Simulation summary

When a neutral gallium vacancy in hexagonal MgPt2Ga [No. 194] (32-site supercell, all Δμ = 0 relative to the elemental phases) is calculated with PET-OMAD-S (machine-learned potential), the E_f is 2.73 eV.
When a neutral Bi vacancy in RbGaBiH [P3m1] (36-atom cell, from the pure elements) is calculated with PBEsol (remark: doubtful), the E_f is 2.20 eV.
When a neutral fluorine vacancy (site 1 of 2) in rhombohedral Li2MgCoF6 [No. 146] (40-site supercell, all Δμ = 0 relative to the elemental phases) is calculated with r2SCAN+rVV10, the E_f is 6.30 eV.
We ran SevenNet-0 (machine-learned potential) on a neutral tellurium vacancy (site 2 of 2) in trigonal Hf5S2Se6Te2 [No. 156] (45-site supercell, all Δμ = 0 relative to the elemental phases) (remark: doubtful: it includes the strain energy of another functional's geometry) and found that its E_f is 2.02 eV.
When a neutral H interstitial in HfZrO2Se2 [Pmm2] (24-atom cell, from the pure elements) is calculated with rev-vdW-DF2 (remark: doubtful: it includes the strain energy of another functional's geometry), the E_f is 0.04 eV.
When a neutral nickel-on-iron antisite defect in orthorhombic FePd2Ni5 [No. 55] (32-site supercell, all Δμ = 0 relative to the elemental phases) is calculated with PBEsol, the E_f is 0.37 eV.
We ran PET-OMat-S (machine-learned potential) on a neutral gallium-on-indium antisite defect (site 1 of 2) in monoclinic Sc3In3Ga2N8 [No. 12] (48-site supercell, all Δμ = 0 relative to the elemental phases) and found that its E_f is -0.72 eV.
We ran r2SCAN+SOC on a neutral indium vacancy (site 1 of 3) in monoclinic In5Sn2 [No. 12] (28-atom host supercell, In-rich regime) (remark: doubtful: it includes the strain energy of another functional's geometry) and found that its E_f is 0.06 eV.
When a neutral N vacancy (next to 4 W) in TiWN2 [P3m1] (32-atom cell, from the pure elements) is calculated with r2SCAN, the E_f is 1.34 eV.
When a neutral molybdenum vacancy (site 2 of 2) in trigonal Mo2VSnS8 [No. 156] (36-site supercell, all Δμ = 0 relative to the elemental phases) is calculated with PET-OMat-S (machine-learned potential) (remark: doubtful: it includes the strain energy of another functional's geometry), the E_f is 5.85 eV.
When a neutral antimony vacancy (9-fold site) in monoclinic Cs3KAg2Sb2 [No. 6] (32-site supercell, all Δμ = 0 relative to the elemental phases) is calculated with r2SCAN, the E_f is 3.00 eV.
We ran MACE-MPA-0 (machine-learned potential) on a neutral V-on-W antisite in V2W [Fd-3m] (24-atom cell, W-rich) and found that its E_f is 0.85 eV.
When neutral interstitial nitrogen in cubic V2Pd [No. 227] (24-atom host supercell, Pd-rich regime) is calculated with HSE06 (remark: doubtful: it includes the strain energy of another functional's geometry), the E_f is 0.26 eV.
We ran r2SCAN+rVV10 on a neutral titanium vacancy (12-fold site) in tetragonal Ti3B2 [No. 127] (30-atom host supercell, B-rich regime) and found that its E_f is 0.84 eV.
When a neutral Se-on-Pb antisite in PbSe [P-3m1] (36-atom cell, Pb-rich) is calculated with mBEEF (remark: doubtful: it includes the strain energy of another functional's geometry), the E_f is 4.20 eV.
We ran HSE06 on a neutral platinum-on-silver antisite defect in monoclinic Pt2AgSe4 [No. 10] (28-site supercell, all Δμ = 0 relative to the elemental phases) (remark: doubtful: it includes the strain energy of another functional's geometry) and found that its E_f is 1.07 eV.